Q: What does r²SCAN on HSE06 geometries give for the Mg-Zr pair (MgAl–ZrAl) in alpha-Al₂O₃ (charge +1, spin 1/2, about C1 symmetry, nucleus: O with 3 Al at 1.84 to 2.02 Å and 1 Mg at 2.37 Å, with the most spin) (remark: in a test radical the isotropic part was over 25% off the all-electron value)?
A: The isotropic hyperfine parameter a for ¹⁷O is -74.1 MHz and the A_dip(¹⁷O) (A∥ = A_iso + 2A_dip) is -83.4 MHz.

Q: What does hybrid DFT (HSE06) give for Ca on Hf's site in monoclinic HfO2 (P21/c) (charge -1, spin 1/2, about C1 symmetry, nucleus: O with 3 Hf at 2.04 to 2.19 Å, 2.74 Å from the atom with the most spin) (remark: this charge is never the stable one)?
A: The isotropic hyperfine parameter a for ¹⁷O is -9.30 MHz, the A_dip(¹⁷O) (A∥ = A_iso + 2A_dip) is -7.75 MHz, the local spin population from Voronoi analysis is 0.043 electrons, the net s-electron spin within the atom's projector augmented-wave sphere is 0.001 electrons and the Np↑ − Np↓ in the atom's PAW sphere is 0.040 electrons.